Calculated properties

Task: estimate the r²SCAN+rVV10 result for CaSr₂Te₃ (P-3m1).
Answer: calculated band-gap energy 2.00 eV

Task: estimate the r²SCAN result for PdRhYLa (Amm2).
Answer: elastic modulus c44 24.7 GPa, elastic modulus c55 43.5 GPa and elastic modulus c66 31.2 GPa

Task: estimate the r²SCAN+U result for Ag6CoF12 (P-1).
Answer: magnetic moment at the Co site 3.07 μB

Q: What does r²SCAN give for YCr2Fe10 (Immm)?
A: The shortest Cr–Cr distance is 2.22 Å, the shortest Fe–Fe distance is 2.41 Å and the shortest Y–Fe bond length is 2.98 Å.

Task: estimate the r²SCAN result for InAuCe (P-62m).
Answer: ħω_p (intraband, unscreened) 2.60 eV, smallest principal Drude plasma energy ħω_p 1.96 eV, lowest plasmon energy ħω_pl 12.33 eV, −ε1/ε2 at 633 nm 0.19, total solar absorptance of an opaque surface 44 % and daylight transmittance of a 10 nm film 26 %

Q: What does r²SCAN give for Sn₂U₂S₇ (Imm2)?
A: The enthalpy of formation is -1.09 eV per atom.

Q: What does r²SCAN give for Pd3PtIn4 (R3)?
A: The elastic modulus c15 is 0.7 GPa.

Task: estimate the r²SCAN result for RuTaZr₂ (Imm2).
Answer: volume-specific absorption cross-section σ_abs/V of a small sphere in H₂O (400–700 nm) 11 μm²/μm³ and volume-specific absorption cross-section σ_abs/V of a small sphere in H₂O (700–1350 nm) 3.8 μm²/μm³

Q: What does r²SCAN+rVV10 give for Cs2Li2PuS4 (C2/m)?
A: The energy above hull (E_hull) is 0.0 meV/atom, the cohesive energy Ec is 3.99 eV per atom, the ρ is 4.68 g/cm3 and the heat of formation with spin-orbit effects included is -1.690 eV per atom.

Task: estimate the r²SCAN shifted to the HSE06 gap result for Al₂MgO₄ (Imma).
Answer: photon energy hν at the 1 per micron onset of direct absorption 6.70 eV, calculated optical absorption onset relative to Eg 0.07 eV, photon energy hν at the 10 per micron onset of direct absorption 7.56 eV, direct absorption coefficient at 589 nm 0.00 per μm and photovoltaic efficiency limit of a 0.5 μm film from direct optical transitions 0.0 %

Task: estimate the HSE result for ZnMg₃Po₄ (P-43m).
Answer: calculated band-gap energy 1.46 eV

Q: What does r²SCAN give for NiVTa (Imma)?
A: The interband ε2 at 3 eV is 21 and the interband ε2 at 5 eV is 11.